Calculated properties

Within PBE+D3, the (001) surface of BiAsO4 [I41/a] (11.6 Å film) is found to have a calculated smallest direct gap of 2.656 eV.